We ran r2SCAN+U shifted to the HSE06 gap on Ag$_3$Ni$_2$F$_7$ (I4/mmm, #139) and found that its photon energy hν at the 1 per micron onset of direct absorption is 4.07 eV, its calculated absorption onset relative to the band gap is 0.76 eV, its photon energy hν at the 10 per micron onset of direct absorption is 5.87 eV, its α$_{direct}$ at λ = 589 nm is 0.00 per μm and its ideal solar cell efficiency η (thickness L = 0.5 μm, direct absorption) is 0.1 %. We ran r2SCAN shifted to the HSE06 gap on CaMg$_{14}$ZnO$_{16}$ (P4/mmm, #123) and found that its photon energy hν at the 1 per micron onset of direct absorption is 6.08 eV, its calculated absorption onset relative to the band gap is 0.50 eV, its photon energy hν at the 10 per micron onset of direct absorption is 6.61 eV, its α$_{direct}$ at λ = 589 nm is 0.00 per μm and its ideal solar cell efficiency η (thickness L = 0.5 μm, direct absorption) is 0.0 %. When C$_{12}$H$_{12}$F$_{12}$ (P-1, #2) is calculated with r2SCAN+rVV10 shifted to the HSE06 gap, the photon energy hν at the 1 per micron onset of direct absorption is 8.36 eV, the calculated absorption onset relative to the band gap is 0.28 eV, the photon energy hν at the 10 per micron onset of direct absorption is 9.33 eV, the α$_{direct}$ at λ = 589 nm is 0.00 per μm and the ideal solar cell efficiency η (thickness L = 0.5 μm, direct absorption) is 0.0 %. We ran r2SCAN shifted to the HSE06 gap on CaSeO$_4$ (P6$_4$22, #181) and found that its photon energy hν at the 1 per micron onset of direct absorption is 6.69 eV, its calculated absorption onset relative to the band gap is 0.70 eV, its photon energy hν at the 10 per micron onset of direct absorption is 7.07 eV, its α$_{direct}$ at λ = 589 nm is 0.00 per μm and its ideal solar cell efficiency η (thickness L = 0.5 μm, direct absorption) is 0.0 %. When Eu$_2$YTaO$_7$ (Cmcm, #63) is calculated with r2SCAN shifted to the HSE06 gap, the photon energy hν at the 1 per micron onset of direct absorption is 3.47 eV, the calculated absorption onset relative to the band gap is 0.31 eV, the photon energy hν at the 10 per micron onset of direct absorption is 3.56 eV, the α$_{direct}$ at λ = 589 nm is 0.00 per μm and the ideal solar cell efficiency η (thickness L = 0.5 μm, direct absorption) is 1.5 %. When K$_6$U$_2$Mo$_4$O$_{21}$ (P-1, #2) is calculated with r2SCAN shifted to the HSE06 gap, the photon energy hν at the 1 per micron onset of direct absorption is 4.19 eV, the calculated absorption onset relative to the band gap is 0.00 eV, the photon energy hν at the 10 per micron onset of direct absorption is 4.21 eV, the α$_{direct}$ at λ = 589 nm is 0.00 per μm and the ideal solar cell efficiency η (thickness L = 0.5 μm, direct absorption) is 0.0 %. We ran r2SCAN+U+rVV10 shifted to the HSE06 gap on BaPb$_2$MnBr$_8$ (P2/m, #10) and found that its photon energy hν at the 1 per micron onset of direct absorption is 4.03 eV, its calculated absorption onset relative to the band gap is 0.28 eV, its photon energy hν at the 10 per micron onset of direct absorption is 4.40 eV, its α$_{direct}$ at λ = 589 nm is 0.00 per μm and its ideal solar cell efficiency η (thickness L = 0.5 μm, direct absorption) is 0.0 %. We ran r2SCAN+U shifted to the HSE06 gap on Rb$_2$RaU$_2$O$_7$ (I4/mmm, #139) and found that its photon energy hν at the 1 per micron onset of direct absorption is 4.95 eV, its calculated absorption onset relative to the band gap is 1.19 eV, its photon energy hν at the 10 per micron onset of direct absorption is 5.39 eV, its α$_{direct}$ at λ = 589 nm is 0.00 per μm and its ideal solar cell efficiency η (thickness L = 0.5 μm, direct absorption) is 0.1 %. When K2FeP2O6 (C2/m) is calculated with r2SCAN+U shifted to the HSE06 gap, the photon energy hν at the 1 per micron onset of direct absorption is 5.14 eV, the calculated absorption onset relative to the band gap is 1.10 eV, the photon energy hν at the 10 per micron onset of direct absorption is 6.02 eV, the α$_{direct}$ at λ = 589 nm is 0.00 per μm and the ideal solar cell efficiency η (thickness L = 0.5 μm, direct absorption) is 0.0 %. We ran r2SCAN+rVV10 shifted to the HSE06 gap on C$_{24}$H$_{20}$BCs (I-42m, #121) and found that its photon energy hν at the 1 per micron onset of direct absorption is 4.82 eV, its calculated absorption onset relative to the band gap is 0.05 eV, its photon energy hν at the 10 per micron onset of direct absorption is 4.84 eV, its α$_{direct}$ at λ = 589 nm is 0.00 per μm and its ideal solar cell efficiency η (thickness L = 0.5 μm, direct absorption) is 0.0 %. We ran r2SCAN shifted to the HSE06 gap on K3B3O4(OH)4·2H2O (Cmc21) and found that its photon energy hν at the 1 per micron onset of direct absorption is 7.15 eV, its calculated absorption onset relative to the band gap is 0.64 eV, its photon energy hν at the 10 per micron onset of direct absorption is 8.42 eV, its α$_{direct}$ at λ = 589 nm is 0.00 per μm and its ideal solar cell efficiency η (thickness L = 0.5 μm, direct absorption) is 0.0 %. We ran r2SCAN+rVV10 shifted to the HSE06 gap on Zn(NH$_3$)$_2$Cl$_2$ (Ima2, #46) and found that its photon energy hν at the 1 per micron onset of direct absorption is 5.97 eV, its calculated absorption onset relative to the band gap is 0.07 eV, its photon energy hν at the 10 per micron onset of direct absorption is 6.93 eV, its α$_{direct}$ at λ = 589 nm is 0.00 per μm and its ideal solar cell efficiency η (thickness L = 0.5 μm, direct absorption) is 0.0 %. When C$_{10}$H$_{13}$BiI$_2$O$_2$ (C2/c, #15) is calculated with r2SCAN+rVV10 shifted to the HSE06 gap, the photon energy hν at the 1 per micron onset of direct absorption is 3.64 eV, the calculated absorption onset relative to the band gap is 0.03 eV, the photon energy hν at the 10 per micron onset of direct absorption is 3.70 eV, the α$_{direct}$ at λ = 589 nm is 0.00 per μm and the ideal solar cell efficiency η (thickness L = 0.5 μm, direct absorption) is 0.8 %. When beta-RbMnCl$_3$·2H$_2$O is calculated with r2SCAN+U shifted to the HSE06 gap, the photon energy hν at the 1 per micron onset of direct absorption is 5.81 eV, the calculated absorption onset relative to the band gap is 0.53 eV, the photon energy hν at the 10 per micron onset of direct absorption is 6.71 eV, the α$_{direct}$ at λ = 589 nm is 0.00 per μm and the ideal solar cell efficiency η (thickness L = 0.5 μm, direct absorption) is 0.0 %. When BiMgO(AsO$_4$) (P-1, #2) is calculated with r2SCAN shifted to the HSE06 gap, the photon energy hν at the 1 per micron onset of direct absorption is 5.13 eV, the calculated absorption onset relative to the band gap is 0.28 eV, the photon energy hν at the 10 per micron onset of direct absorption is 5.50 eV, the α$_{direct}$ at λ = 589 nm is 0.00 per μm and the ideal solar cell efficiency η (thickness L = 0.5 μm, direct absorption) is 0.0 %. When ZnMnF$_5$ (P2$_1$/c, #14) is calculated with r2SCAN+U shifted to the HSE06 gap, the photon energy hν at the 1 per micron onset of direct absorption is 3.95 eV, the calculated absorption onset relative to the band gap is 0.06 eV, the photon energy hν at the 10 per micron onset of direct absorption is 5.42 eV, the α$_{direct}$ at λ = 589 nm is 0.00 per μm and the ideal solar cell efficiency η (thickness L = 0.5 μm, direct absorption) is 0.0 %. We ran r2SCAN+rVV10 shifted to the HSE06 gap on K$_6$Br$_2$Cl$_3$F (C2/m, #12) and found that its photon energy hν at the 1 per micron onset of direct absorption is 6.02 eV, its calculated absorption onset relative to the band gap is 0.10 eV, its photon energy hν at the 10 per micron onset of direct absorption is 7.17 eV, its α$_{direct}$ at λ = 589 nm is 0.00 per μm and its ideal solar cell efficiency η (thickness L = 0.5 μm, direct absorption) is 0.0 %. When MgMo2O7 (P21/c) is calculated with r2SCAN shifted to the HSE06 gap (remark: the DFT code lacked the memory to interpolate this spectrum, and summed it over its coarse mesh of k-points alone, so its values can be far off), the photon energy hν at the 1 per micron onset of direct absorption is 5.17 eV, the calculated absorption onset relative to the band gap is 0.06 eV, the photon energy hν at the 10 per micron onset of direct absorption is 5.35 eV, the α$_{direct}$ at λ = 589 nm is 0.00 per μm and the ideal solar cell efficiency η (thickness L = 0.5 μm, direct absorption) is 0.0 %. When Pb2(CO3)(S2O3) (Pnma) is calculated with r2SCAN shifted to the HSE06 gap, the photon energy hν at the 1 per micron onset of direct absorption is 4.42 eV, the calculated absorption onset relative to the band gap is 0.62 eV, the photon energy hν at the 10 per micron onset of direct absorption is 4.64 eV, the α$_{direct}$ at λ = 589 nm is 0.00 per μm and the ideal solar cell efficiency η (thickness L = 0.5 μm, direct absorption) is 0.0 %. When Rb$_6$Br$_2$Cl$_3$F (C2/m, #12) is calculated with r2SCAN+rVV10 shifted to the HSE06 gap, the photon energy hν at the 1 per micron onset of direct absorption is 5.83 eV, the calculated absorption onset relative to the band gap is 0.07 eV, the photon energy hν at the 10 per micron onset of direct absorption is 6.92 eV, the α$_{direct}$ at λ = 589 nm is 0.00 per μm and the ideal solar cell efficiency η (thickness L = 0.5 μm, direct absorption) is 0.0 %. We ran r2SCAN+rVV10 shifted to the HSE06 gap on Ra$_3$SeS$_2$ (P-3m1, #164) and found that its photon energy hν at the 1 per micron onset of direct absorption is 3.21 eV, its calculated absorption onset relative to the band gap is 0.06 eV, its photon energy hν at the 10 per micron onset of direct absorption is 3.68 eV, its α$_{direct}$ at λ = 589 nm is 0.00 per μm and its ideal solar cell efficiency η (thickness L = 0.5 μm, direct absorption) is 2.7 %. We ran r2SCAN+rVV10 shifted to the HSE06 gap on Cd$_3$SnCl$_8$ (R-3m, #166) and found that its photon energy hν at the 1 per micron onset of direct absorption is 4.26 eV, its calculated absorption onset relative to the band gap is 0.92 eV, its photon energy hν at the 10 per micron onset of direct absorption is 4.70 eV, its α$_{direct}$ at λ = 589 nm is 0.00 per μm and its ideal solar cell efficiency η (thickness L = 0.5 μm, direct absorption) is 0.0 %. When EuTaO4 (P2/c) is calculated with r2SCAN shifted to the HSE06 gap, the photon energy hν at the 1 per micron onset of direct absorption is 3.54 eV, the calculated absorption onset relative to the band gap is 0.04 eV, the photon energy hν at the 10 per micron onset of direct absorption is 3.65 eV, the α$_{direct}$ at λ = 589 nm is 0.00 per μm and the ideal solar cell efficiency η (thickness L = 0.5 μm, direct absorption) is 1.1 %. We ran r2SCAN shifted to the HSE06 gap on KPb$_2$IO$_6$ (P2$_1$/c, #14) and found that its photon energy hν at the 1 per micron onset of direct absorption is 4.42 eV, its calculated absorption onset relative to the band gap is 0.16 eV, its photon energy hν at the 10 per micron onset of direct absorption is 4.46 eV, its α$_{direct}$ at λ = 589 nm is 0.00 per μm and its ideal solar cell efficiency η (thickness L = 0.5 μm, direct absorption) is 0.0 %.